First-principles data

r2SCAN+rVV10 predicts that SiH4 adsorbed on a-Si3N4 surface bearing 4.3 NH2 groups and 4.3 NH groups per nm² (in-plane cell area 1.16 nm²) (remark: one patch of a glass that a learned potential made; the slab has a lower form) has a change in the cell's dipole moment on adsorption (positive if its positive end points outward) of -0.13 e Å, a zero-point correction to the adsorption energy of 0.06 eV and a harmonic entropy of adsorption (250 °C, 1 bar) of -121 J/(mol K).